Calculated properties

crystal	space group	system	method	remark	result
Si(100)-(2×1), with one H on each dimer atom	-	band of the Si-H stretch of SiH bonded to three Si (4 modes per cell) at the reacting site before the step Si-H* + RuCp2 → Si-Ru(C5H5)* + CpH, 1.2 nm² cell	r²SCAN+rVV10	not checked against measurements; this method's intensities are noisy on Si and Ge, and weak ones by twofold or more	out-of-plane IR intensity per cell 72 km/mol
amorphous InZnO_x (In/Zn = 1/2)	-	O atom (bonded to 1 In and 3 Zn; 2.33 Å from the defect) at interstitial H (charge -1; as a hydroxyl; nearest metals Zn at 2.5 Å, Zn at 2.5 Å, Zn at 2.7 Å, In at 2.9 Å and Zn at 3.1 Å)	r2SCAN meta-GGA	not checked against measurements; a learned potential made the glass; it may ionize in a larger cell; metals trap two of the electrons, and in HSE06 such forms are almost never as stable as charge +1; includes a lasting rearrangement of the glass; without the cell's charged background, about 0.2 eV higher per unit of positive charge; with the core hole its sign may differ	ΔE$_B$(O 1s, initial state) with respect to the pristine-film O average -0.10 eV; ΔE$_B$(O 1s, initial state) with respect to the same site in the defect-free cell -0.17 eV
AlN	-	N vacancy (VN), charge -2, spin 1/2, about Cs symmetry, nucleus: Al with 3 N at 1.93 to 1.96 Å, 2.74 Å from the atom with the most spin	r²SCAN on HSE06 geometries	-	e²qQ/h of ²⁷Al -8.23 MHz; site spin magnetisation (Voronoi-cell integration) 0.085 electrons
N at the Σ11 [1-10] symmetric tilt grain boundary with (113) boundary plane in fcc Ir	-	1.17 solutes per nm² of boundary	DFT (PBEsol)	the same calculation in r2SCAN missed its lab check	min. E$_{seg}$, E(most stable segregation site) − E(most stable site in bulk Ir) -0.61 eV
baddeleyite-type HfO$_2$	-	Ru interstitial defect (Ru$_{\mathrm{i}}$), charge +1, spin 1/2, about Ci symmetry, nucleus: Hf with 7 O at 2.07 to 2.26 Å and 1 Ru at 2.52 Å, 2.52 Å from the atom with the most spin, mean of 2 alike	r²SCAN on HSE06 geometries	hardly checked against measurements for such a metal; the isotropic part lacks core polarization	¹⁷⁷Hf isotropic hyperfine parameter a$_{iso}$ -1.87 MHz; axial part (A∥ − A$_{iso}$)/2 of the ¹⁷⁷Hf hyperfine tensor 0.30 MHz
O interstitial in low-density amorphous InGaZnO$_4$ (5.53 g/cm³)	-	site relaxing to an O–O peroxide dimer in the 0 charge state, with neighbors Ga at 1.91 Å and Zn at 2.02 Å on one end, Zn at 1.90 Å and In at 2.20 Å on the other	r2SCAN meta-GGA	a learned potential made the glass; not checked against measurements, and a related check on crystals missed; a single hole may be bound too weakly; one site in one model; includes a lasting rearrangement of the glass; a lower form of another sort isn't counted	U_eff -0.45 eV
SiCl$_2$OH* → SiClOH* + Cl* on the Mo/Si-terminated (110) surface of tetragonal MoSi$_2$	-	-	RPBE//rev-vdW-DF2	not checked against measurements	reaction energy relative to isolated adsorbed species, without coadsorbate interactions -0.34 eV
tetragonal Mo$_5$Si$_3$	I4/mcm	stoichiometric compound	RPBE + transition-state theory with r²SCAN vibrations	the same calculation in r2SCAN missed its lab check on diffusion in compounds; a lower path may exist	E$_a$ of the formula-unit net-transport diffusivity (not tracer) at 300 °C, ∥ c 2.95 eV; log10 of the mass-transport (not tracer) diffusion coefficient of whole formula units in cm²/s at 100 °C along the c axis -40.6; log10 of the mass-transport (not tracer) diffusion coefficient of whole formula units in cm²/s at 300 °C along the c axis -26.7; log10 of the mass-transport (not tracer) diffusion coefficient of whole formula units in cm²/s at 400 °C along the c axis -22.9
the Sc adatom on Al-terminated C15 Al2Sc(111)	-	ideal cut, lowest-energy termination	r2SCAN meta-GGA	this method missed its lab check on pure metals' adatoms; uses lower magnetic states in which it wasn't relaxed	migration energy barrier 1.89 eV; E$_a$ of diffusion, formation energy included, stoichiometric crystal at 300 °C 2.31 eV
aqueous-phase Si–N bond scission by F⁻/NH$_4$⁺ in the SiN_x model cluster Si(NHSiH$_3$)$_3$-NH$_2$	-	3 more waters included explicitly, 1 mol dm⁻³ etchant with its components already associated, proceeds associatively, not by the lowest path found	PBE0-D3(BJ)/SMD//B3LYP-D4	this method missed its lab check; ωB97M-V's Si-N barriers are far below those from measured etch rates	activation free energy at 25 °C (largest rise from the reactants or any earlier minimum) 54.3 kJ mol⁻¹
monoclinic ZrO$_2$	P2$_1$/c	pair made of a F substitutional on O and a F interstitial defect (F$_{\mathrm{O}}$–F$_{\mathrm{i}}$), minimum-energy configuration at every charge state	HSE06 hybrid DFT	not checked against measurements	relaxation volume ΔV$_{rel}$ of the 0 charge state 0.1 Å³; biaxial strain coefficient of the formation energy, (001) plane, tensile strain positive, charge state q = 0 16 meV/%; ∂E$_{form}$/∂ε for [100] uniaxial loading with free lateral relaxation, tensile strain positive, charge 0 47 meV/%
gaseous GeClBr3	-	name: tribromochlorogermane	CCSD(T)//ωB97X-D3(BJ)	-	vertical IE 10.94 eV
Ti on Ta's site in amorphous Ta2N	-	mean over sites	PBEsol on r²SCAN geometries	not checked against measurements; a learned potential made the glass; sites were chosen for an easy hop of the host's atom	binding energy of the solute–V_Ta pair at neighbouring sites (positive = bound) 0.15 eV; vacancy exchange barrier with a neighboring Ta vacancy 0.76 eV; excess activation energy of vacancy-mediated hopping over Ta's own (hop barrier difference less vacancy binding) -0.07 eV
gaseous AlH3(thf)	-	name: trihydrido(tetrahydrofuran)aluminium	ωB97M-V//ωB97X-D3(BJ)	-	energy change on structural relaxation of the cation after vertical ionization -1.26 eV
clean ruthenium (0001) surface	-	(cyclopentadienyl)tris(dimethylamido)hafnium adsorbed on a full inhibitor layer of aniline (bound by aniline → C6H6N* + ½ H2; 1.9 per nm²), less one molecule per cell,, 1.57 nm² surface unit cell	transition-state theory on r²SCAN+rVV10	not checked against measurements; with estimated vibrations	Arrhenius activation energy for molecular desorption (250 °C) 2.67 eV; log10 of the frequency factor for molecular desorption in s⁻¹ at 250 °C 23.9; decadic logarithm of the molecular desorption rate constant in s⁻¹ at 150 °C -8.0; decadic logarithm of the molecular desorption rate constant in s⁻¹ at 250 °C -1.9; decadic logarithm of the molecular desorption rate constant in s⁻¹ at 350 °C 2.2
clean molybdenum (110) surface	-	bis(ethylbenzene)molybdenum adsorbed, A = 1.12 nm², P = 10 Pa	transition-state theory on rev-vdW-DF2//r²SCAN+rVV10	this method missed its lab check on desorption; a structure isn't fully relaxed; crowded by its periodic images; the adsorbed molecule has a nearly broken bond	log10 of the equilibrium fractional coverage by the intact molecule at 250 °C, ignoring reactions 0.0